Calculated properties

Crystal & Space group & Theory & Result \\
\hline
SrPtPuO₆ & P3̄1c, trigonal & DFT (r2SCAN) & valence band effective density of states N_v at 300 K 2.8e+20 cm^-3; energy offset ΔE to the next same-spin valence band 0.00 eV; energy spacing ΔE between the α- and β-spin valence-band tops 0.27 eV \\
Tb₂Ni₃Si₅ & Ibam, orthorhombic & DFT (r2SCAN) & interband ε_2 at 0.5 eV 63; interband ε_2 at 0.75 eV 43; interband ε_2 at 1 eV 38; interband ε_2 at 1.25 eV 28; interband ε_2 at 1.5 eV 21; interband ε_2 at 2 eV 18 \\
C16H17NO5S & P-1 & hybrid DFT (HSE06) & computed bandgap energy 3.05 eV \\
La₂Rh₄ZnSi₃ & P4̄m2, tetragonal & DFT (r2SCAN) & C11 184 GPa; C12 133 GPa; C13 122 GPa; C33 193 GPa; C44 54.7 GPa; C66 45.1 GPa \\
Al₂O₃ (alumina) & R3m, rhombohedral & r2SCAN shifted to the HSE06 gap & E_onset (direct absorption, α = 1/μm) 6.12 eV; computed absorption onset energy minus bandgap 0.08 eV; E_onset (direct absorption, α = 10/μm) 7.40 eV; α_direct at λ = 589 nm 0.00 per μm; ideal solar cell efficiency for a 0.5 μm thick absorber with direct absorption only 0.0 % \\
C₁₇H₃₈N₄O₃ & P1, triclinic & r2SCAN+rVV10 shifted to the HSE06 gap & long-wavelength refractive index 1.58; ε_∞ 2.50; index of refraction at 589 nm 1.59; optical birefringence (λ → ∞) 0.014; birefringence Δn at 589 nm 0.016; Abbe no. 60 \\
Rb₂ReBr₅F & I4mm, tetragonal & r2SCAN+rVV10 & volume 30.3 Å^3/atom \\
C₃₀H₂₆F₈N₄O₂ & P1̄, triclinic & r2SCAN+rVV10 & electron effective mass at 9° from [111] 4.6 m₀; electron effective mass in a direction tilted 11 degrees from the a axis 25 m₀ \\